Calculated properties

## diffusive transport of chlorine along the Σ3[1-10](111) symmetric tilt GB in tungsten (bcc)
RPBE results
remark: the same calculation in r2SCAN missed its lab check
segregation energy from its most stable site in bulk W (negative if bound): -2.00 eV